First-principles data

| Crystal | Symmetry | System | Theory | Remark | Result |
|---|---|---|---|---|---|
| W3V2C2N3 | P3m1 | point defect O_N (next to 6 W), 1 of 12 replaced | BEEF-vdW | - | mean density of states in a window of roughly ±0.4 eV centred on EF 0.325 states/eV per atom |
| LiI | Fm-3m | Se substituting for I, 1 in 27 | PBEsol | - | substitution energy 2.23 eV |
| Ga4P3As | R3m | point defect V_Ga^× (site 5 of 8), 48-atom supercell | LDA | doubtful | cell spin magnetic moment 0.003 μB; maximum spin magnetic moment on a single atom 0.000 μB |
| CaLaPt4In2 | P-6m2 | (11-20) surface, 11.5 Å film | HISS | - | mean density of states in a window of roughly ±0.2 eV centred on EF 0.349 states/eV per atom |
| MoV2TaO6 | P1 | point defect N_O (site 2 of 2), 1 of 18 replaced | SOGGA | doubtful: it includes the strain energy of another functional's geometry | substitution energy 2.03 eV |
| SrTiNiAs2 | I-4m2 | - | HSE06 | - | incompressibility 71 GPa |
| Rh3IrMg4 | R-3m | point defect Ir_Mg^× (next to 3 Ir and 5 Rh), 32 atoms per supercell, pure elements as reference | PET-OMat-S (machine-learned potential) | - | ΔEf 0.35 eV |
| InPd2Mg3 | P4/mmm | (110)-oriented surface, 8.7 Å thick | r2SCAN | - | mean distance to the closest neighbouring atom 2.757 Å; z_max − z_min of the slab's atomic positions 6.857 Å; separation of the closest pair of atoms 2.611 Å |
| ScZr2Fe | P4mm | neutral Zr-on-Sc antisite, 32-atom cell | r2SCAN | - | mean density of states in a window of roughly ±0.4 eV centred on EF 0.880 states/eV per atom |
| Ni2Co | C2/c | - | MACE-MPA-0 (machine-learned potential) | without LO-TO splitting | highest optical phonon frequency at Γ 272 1/cm |
| HgCd5SSe5 | R3 | - | SCAN+rVV10 | - | calculated largest energy gap near the Fermi level 0.667 eV; calculated E_gap (HOMO-LUMO) 0.667 eV |
| AlRu4Nb2Ti | R-3m | point defect Nb_Ti^×, 32-atom supercell | PBEsol | - | mean density of states in a window of roughly ±0.4 eV centred on EF 0.643 states/eV per atom |
| Al2GaPSb2 | Imm2 | (100)-oriented surface, 4.2 Å thick | HSE06 | - | EA 3.50 eV |
| Pd3La3Ge | Imm2 | (010)-oriented surface, 10.8 Å thick | PBEsol | - | E_vac − EF 3.33 eV |
| Fe2P2O7 | - | (010) film, thickness ≈ 12 Å, Cr substituted for the outermost Fe | r2SCAN | - | EA 3.07 eV |
| Co2Fe | P-3m1 | point defect Cu_Fe, 1 of 12 replaced | r2SCAN | - | mean density of states in a window of roughly ±0.4 eV centred on EF 0.713 states/eV per atom; degree of spin polarisation around EF -61.78 %; cell spin magnetic moment 77.05 μB; maximum spin magnetic moment on a single atom 3.021 μB |